Simulation summary

Sb₇O₅F₁₁ (space group C2, No. 5) by SevenNet-l3i5 (machine-learned potential) (remark: without LO-TO splitting) → highest optical phonon frequency at Γ 604 cm-1
PbMnC₂O₆ (space group R-3m, No. 166) by SevenNet-l3i5 (machine-learned potential) (remark: without LO-TO splitting) → highest optical phonon frequency at Γ 1381 cm-1
Ti₃S₄Te₂ (space group C2/m, No. 12) by rVV10 (remark: without LO-TO splitting) → highest optical phonon frequency at Γ 350 cm-1
Fe₂Co₂Ni₃ (space group Cmmm, No. 65) by SevenNet-0 (machine-learned potential) (remark: without LO-TO splitting) → highest optical phonon frequency at Γ 309 cm-1
Pu (space group Fddd, No. 70), +2.4% biaxial strain in the (010) plane by r2SCAN (remark: without LO-TO splitting) → highest optical phonon frequency at Γ 193 cm-1
La4RuAg3 (space group Pmm2) by SevenNet-l3i5 (machine-learned potential) (remark: without LO-TO splitting) → highest optical phonon frequency at Γ 130 cm-1
LaCrH6 (space group R-3m) by PBEsol (remark: not the ground state; without LO-TO splitting) → highest optical phonon frequency at Γ 1676 cm-1
MgNbCu2 (space group Fm-3m) by PBEsol (remark: without LO-TO splitting) → highest optical phonon frequency at Γ 300 cm-1
ordered Mg₀.₅Hg₀.₅O (space group Pmmn, No. 59) by SevenNet-l3i5 (machine-learned potential) (remark: without LO-TO splitting) → highest optical phonon frequency at Γ 535 cm-1
InYAl (space group P-62m, No. 189) by PET-MAD-S 1.6 (machine-learned potential) (remark: without LO-TO splitting) → highest optical phonon frequency at Γ 252 cm-1
TaSi₃CGe₃ (space group P3m1, No. 156) by GFN1-xTB (tight binding) (remark: without LO-TO splitting) → highest optical phonon frequency at Γ 765 cm-1
TaNbSe5 (space group Pm) by MACE-MPA-0 (machine-learned potential) (remark: without LO-TO splitting) → highest optical phonon frequency at Γ 208 cm-1
ordered Sr₂CaSn₀.₅Ge₀.₅S₄ (space group C2/m, No. 12) by PET-OMat-S (machine-learned potential) (remark: without LO-TO splitting) → highest optical phonon frequency at Γ 248 cm-1
Cu4SnSb (space group P4mm) by HSE06 (remark: without LO-TO splitting) → highest optical phonon frequency at Γ 186 cm-1
Sc₂Ru₆C (space group Fm-3m, No. 225) by PET-MAD-S 1.6 (machine-learned potential) (remark: without LO-TO splitting) → highest optical phonon frequency at Γ 573 cm-1
SnPtS₄ (space group P3m1, No. 156) by PET-OMAD-S+D3(BJ) (machine-learned potential) (remark: doubtful: it relaxed to a cell whose proportions differ from the given one's by over 8%; without LO-TO splitting) → highest optical phonon frequency at Γ 350 cm-1
GaAl₆N₄As₃ (space group R3m, No. 160) by PET-MAD-S 1.6 (machine-learned potential) (remark: without LO-TO splitting) → highest optical phonon frequency at Γ 751 cm-1
LiMgNiPb (space group F-43m) by PBEsol (remark: without LO-TO splitting) → highest optical phonon frequency at Γ 358 cm-1
Fe2NiB2 (space group P4/mbm) by LDA (remark: doubtful; without LO-TO splitting) → highest optical phonon frequency at Γ 768 cm-1
Cr13CoIr2 (space group P4/mmm) by MACE-MPA-0 (machine-learned potential) (remark: without LO-TO splitting) → highest optical phonon frequency at Γ 259 cm-1
Sc₂FeCo₃ (space group R-3m, No. 166) by r2SCAN (remark: doubtful; without LO-TO splitting) → highest optical phonon frequency at Γ 328 cm-1
W₃SeS (space group Cmcm, No. 63) by GFN1-xTB (tight binding) (remark: without LO-TO splitting) → highest optical phonon frequency at Γ 362 cm-1
NiMo₅Ir₂ (space group P-4m2, No. 115) by SevenNet-l3i5 (machine-learned potential) (remark: without LO-TO splitting) → highest optical phonon frequency at Γ 162 cm-1
TaSnSi₆C₄Ge₄ (space group Amm2, No. 38) by PET-OMAD-S (machine-learned potential) (remark: without LO-TO splitting) → highest optical phonon frequency at Γ 863 cm-1
InAl₂BAs₄ (space group Cm, No. 8) by MACE-MPA-0 (machine-learned potential) (remark: without LO-TO splitting) → highest optical phonon frequency at Γ 414 cm-1
Co3Cu8 (space group C2/m) by SevenNet-l3i5 (machine-learned potential) (remark: without LO-TO splitting) → highest optical phonon frequency at Γ 279 cm-1
ordered Cd₀.₂₅Zn₀.₇₅O (space group Cm, No. 8) by SevenNet-0+D3(BJ) (machine-learned potential) (remark: without LO-TO splitting) → highest optical phonon frequency at Γ 525 cm-1
GeAs2O7 (space group P63/m) by SevenNet-0+D3(BJ) (machine-learned potential) (remark: without LO-TO splitting) → highest optical phonon frequency at Γ 1016 cm-1
Ti₄InN₂S (space group P-6m2, No. 187) by HSE06 (remark: without LO-TO splitting) → highest optical phonon frequency at Γ 588 cm-1
LiScO₂ (space group R-3m, No. 166) by rigid-ion Morse (force field) (remark: without LO-TO splitting) → highest optical phonon frequency at Γ 959 cm-1
VTa₂Si₂ (space group P4/mbm, No. 127) by MACE-MPA-0 (machine-learned potential) (remark: without LO-TO splitting) → highest optical phonon frequency at Γ 472 cm-1
CoCu₃ (space group Pm-3m, No. 221) by PET-OMat-S (machine-learned potential) (remark: without LO-TO splitting) → highest optical phonon frequency at Γ 252 cm-1